Task: estimate the HSE06 result for substitutional Zn on the Al site complexed with the N vacancy in wurtzite aluminum nitride (charge +1, spin 1/2, about Cs symmetry, nucleus: Al with 3 N at 1.84 to 1.85 Å, with the most spin, mean of 2 alike).
Answer: aluminum-27 nuclear quadrupole coupling eQV_zz/h 22.5 MHz, EFG asymmetry (Vxx − Vyy)/Vzz 0.10, Voronoi spin population of the atom 0.220 electrons, l = 0 projected spin population in the atom's PAW sphere 0.009 electrons, p-orbital spin population in the atom's PAW sphere 0.032 electrons and d contribution to the site's PAW-sphere spin magnetisation 0.007 electrons